First-principles data

PW91 predicts that trigonal Fe-Co compound FeCo2(0001) in P-3m1, no. 164 (18.5 Å thick layer) (remark: doubtful: it includes the strain energy of another functional's geometry) has a surface energy of 2.21 J/m².

DFT (PBEsol) gives the (110) surface of AgGaTe2 in I-42d (6.7 Å film) a surface energy of 0.30 J/m².

HSE03 predicts that the C_{N} defect (next to 1 Al and 4 Sc) in trigonal scandium aluminum nitride ScAl2N3 in P-3m1, no. 164 (on 1 of 18 sublattice sites) has a calculated widest gap near the Fermi level of 2.491 eV, a calculated gap between filled and empty levels of 0.000 eV and a largest spin moment on one atom of 0.311 μB.

DFT (PBE) gives the (111) surface of Ni in Fm-3m (6.0 Å film) a density of states within about 0.2 eV of the Fermi level of 1.797 states/eV per atom, a spin polarisation near the Fermi level of -82.04 % and a largest spin moment on one atom of 0.719 μB.

PBE0@PBE gives rhombohedral Al2CS(11-20) in R3m, no. 160 (5.2 Å thick layer) (remark: doubtful: the step to a band edge, which was taken from another method's bands, may not hold here) an ionization energy of 5.33 eV.

PBE+D3(BJ) predicts that the v_{S}^{×} defect (next to 2 Sn and 1 Ta) in monoclinic tantalum tin sulfide TaSnS4 in P2/m, no. 10 (relative to the pure elements, supercell of 24 atoms) has a formation energy of 1.27 eV.

DFT-LDA gives the (10-10) surface of LiCaP in P-62m (6.0 Å film) an ionization energy of 3.29 eV.

DFT (PBEsol) predicts that monoclinic Mn2SiGe(001) in P21, no. 4 (13.8 Å thick layer) has a density of states within about 0.2 eV of the Fermi level of 0.756 states/eV per atom, a spin polarisation near the Fermi level of -27.22 % and a largest spin moment on one atom of 2.844 μB.